DFT results

r2SCAN meta-GGA predicts that a dilute In solute in cubic ordered Sn0.125Ge0.875 (No. 215) (remark: it replaces Ge) has a heat of solution at saturation of 0.32 eV and a change of volume of 10.7 Å³ per solute atom. HSE06 hybrid DFT gives the Al_Zn–H_i pair in ZnO a net spin moment (charge +2) of 0 μB. r2SCAN meta-GGA predicts that the (100) facet of bct Pa (outermost layer half a plane of Pa, subsurface Pa) has a tensile surface stress averaged over directions of 1.3 N/m. r2SCAN+rVV10 gives CoTa2Se6 (P-1) a net moment of 0.09 μB/atom. r2SCAN meta-GGA predicts that a dilute Cu solute in hexagonal AlTa3C2 (No. 194) (remark: it replaces Al; with a chemical potential of -0.37 eV for the replaced atom) has a heat of solution from its element of 0.82 eV. r2SCAN meta-GGA gives the (011) facet of orthorhombic Sr2LiSi3 (No. 70) (outermost layer LiSi, subsurface 2 Sr) an outer atoms move out from slab middle (Si) of -0.02 Å and an outer atoms move out from slab middle (Li) of 0.11 Å. r2SCAN+U gives the (10-12) facet of trigonal CsFe3Se2O6F6 (No. 164) (outermost layer F, subsurface O) a filled surface states above valence top of 1.33 eV, an empty surface states below conduction bottom of 0.57 eV and a tensile surface stress averaged over directions of 0.5 N/m. r2SCAN+rVV10 with HSE06 band edges predicts that a Dy_Ac center in hexagonal AcCl3 (No. 176) (in the growth that favours it most) has a formation energy with Fermi level at valence band top (charge -2) of 13.67 eV. r2SCAN meta-GGA predicts that the (110) facet of monoclinic InCu2SeS2 (No. 9) (outermost layer Cu, subsurface S and Cu) has a work function of 5.28 eV. HSE06 hybrid DFT predicts that the (001) facet of α-MoNiO4 (outermost layer 2 O, subsurface Ni, 2 O (out of 3 O) and 2 Mo, from the bulk band edges) has an ionization energy of 8.17 eV. r2SCAN meta-GGA gives the (100) facet of tetragonal ZrGeO4 (No. 141) (outermost layer O, subsurface ZrGeO2) an outer atoms move out from slab middle (O) of -0.06 Å. HSE06 hybrid DFT predicts that Be on Ga's site next to Li on Ga's site in β-Ga2O3 (C2/m) (remark: the host may rearrange around Be_Ga–Li_Ga(+1)) has a binding energy (positive if they attract) (Be_Ga(0) + Li_Ga(+1) → Be_Ga–Li_Ga(+1)) of 0.67 eV.